Calculated properties

- Si4O5N2 with an amorphous structure, reaction Si-N + H2 → Si-H + H-N of one molecule with one Si-N bond, at the TS, attacked Si[1O, 3N] on a representative 1.71 Å bond, leaving N[3Si] at 113° and 119° to the bond: r²SCAN+rVV10 (remark: a learned potential made the glass; the attacked bond doesn't fully break) attacked-Si Bader charge 3.10 e, Bader effective charge of the departing N atom -2.15 e, QTAIM charge of the molecule's attacking H atom -0.58 e, Bader effective charge of the H atom that undergoes transfer 0.41 e
- hydrogenated amorphous Si network (H12Si108) in which 10% of the atoms are H, reaction Si-H + H2S → Si-SH + H2 of one molecule with one Si-H bond, at one 1.5 Å bond picked for a low product, with the attacked Si bonded to 1 H and 3 Si, and the leaving H to 1 Si, in the product: r²SCAN+rVV10 (remark: a learned potential made the glass) attacked-Si Bader charge 0.57 e, Bader effective charge of the S atom originating from the molecule -0.63 e
- amorphous Y2Si2O7, reaction Si-O + NH3 → Si-NH2 + H-O of one molecule with one Si-O bond, at one 1.64 Å bond picked as typical, with the attacked Si bonded to 4 O, and the leaving O to 2 Si and 1 Y at angles of 101° and 121° to the bond, before the molecule comes: r²SCAN+rVV10 (remark: a learned potential made the glass) attacked-Si Bader charge 3.22 e, Bader effective charge of the departing O atom -1.66 e
- non-crystalline SiBCN with 8 atom % H (represented by Si28B24N54C8H10), reaction Si-N + HBr → Si-Br + H-N of one molecule with one Si-N bond, at one 1.78 Å bond picked for a low transition state, with the attacked Si bonded to 3 N and 1 C, and the leaving N to 3 Si at angles of 107° and 119° to the bond, before the molecule comes: r²SCAN+rVV10 (remark: the glass is a bond-switching model) attacked-Si Bader charge 2.99 e, Bader effective charge of the departing N atom -2.30 e